Simulation summary

Zr3Ta2Al [Cmmm] by PET-MAD-S 1.6 (machine-learned potential) (remark: doubtful: the cell and its end members may not have kept one structure) => energy of mixing from Ta5Al and Zr5Al in the Cmmm structure 95.04 meV/atom